Calculated properties

| crystal | case | method | remark | O 1s BE shift vs. mean O BE of the defect-free film [eV] |
|---|---|---|---|---|
| amorphous InGaZnO4 (cooled at 270 K/ps) | O atom (neighbours Ga at 1.91 Å (which has 5 O), Ga at 1.91 Å (5 O), In at 2.20 Å (5 O); 3.59 Å from the defect) at an O vacancy holding one H (charge -1; as H on metal; the missing O was bonded to 2 In and 1 Ga; nearest metals Zn at 1.5 Å, In at 1.9 Å, Zn at 2.1 Å, Zn at 2.6 Å and Ga at 3.0 Å) | HSE06 ΔSCF on r2SCAN geometries | not checked against measurements; a learned potential made the glass; metals trap two of the electrons, and in HSE06 such forms are almost never as stable as charge +1; includes a lasting rearrangement of the glass; without the cell's charged background, about 0.2 eV higher per unit of positive charge | -0.23 |